r2SCAN meta-GGA run on tetragonal La2W4SiGe3C2 in I4mm, under uniaxial strain of -0.8% in the [110] direction finished: cell parameter a = 5.980 Å, lattice constant c = 11.24 Å, ρ_calc = 10.60 g cm⁻³, average nearest-neighbour interatomic distance = 2.348 Å, shortest Si nearest-neighbour distance = 2.499 Å, longest Si bond length in the first coordination shell = 2.579 Å